Computed values

Within r2SCAN meta-GGA, LuV31C31H (C2/m) is found to have a shear modulus of 204 GPa and a Young's modulus of 498 GPa.
Within r2SCAN meta-GGA, Li1 Mg1 Na3 O12 S3 (Ia-3) is found to have a shear modulus of 33 GPa and a Young's modulus of 85 GPa.
Within r2SCAN+rVV10, CaLa2O2F4 (I4/mmm) is found to have a shear modulus of 48 GPa and a Young's modulus of 125 GPa.
Within r2SCAN meta-GGA, Gd1 La1 O6 U1 (C2/m) is found to have a shear modulus of 68 GPa and a Young's modulus of 180 GPa.
Be1 Li1 N4 P1 Sn1 (Pc) was studied in r2SCAN meta-GGA, where its shear modulus equals 102 GPa and its Young's modulus equals 253 GPa.
B1 C1 Ti2 (Cmcm) was studied in r2SCAN meta-GGA, where its shear modulus equals 175 GPa and its Young's modulus equals 416 GPa.
Cl1 O3 Sb1 Zn1 (R-3) was studied in r2SCAN+rVV10, where its shear modulus equals 12 GPa and its Young's modulus equals 32 GPa.
Ge2 La3 (R-3) was studied in r2SCAN meta-GGA, where its shear modulus equals 26 GPa and its Young's modulus equals 68 GPa.
Within r2SCAN meta-GGA, Cr1 O6 Te1 Y1 (P-31c) is found to have a shear modulus of 80 GPa and a Young's modulus of 205 GPa.
C6 Ti7 (R-3) was studied in GGA-PBEsol, where its shear modulus equals 177 GPa and its Young's modulus equals 421 GPa.
Cu2 O4 Ta1 (P-1) was studied in r2SCAN+U+rVV10, where its shear modulus equals 46 GPa and its Young's modulus equals 124 GPa.
Within r2SCAN meta-GGA, Lu2MgHfAs4 (I4/mmm) is found to have a shear modulus of 60 GPa and a Young's modulus of 146 GPa.
Within r2SCAN meta-GGA, Ni3Ga2Al (Cmmm) is found to have a shear modulus of 62 GPa and a Young's modulus of 167 GPa.
NiPtO2 (R-3m) was studied in r2SCAN meta-GGA, where its shear modulus equals 84 GPa and its Young's modulus equals 223 GPa.
Within r2SCAN meta-GGA, CuZn2CoS4 (I-42m) is found to have a shear modulus of 26 GPa and a Young's modulus of 71 GPa.
Within r2SCAN meta-GGA, Co1 Ga3 O6 (P21/m) is found to have a shear modulus of 86 GPa and a Young's modulus of 225 GPa.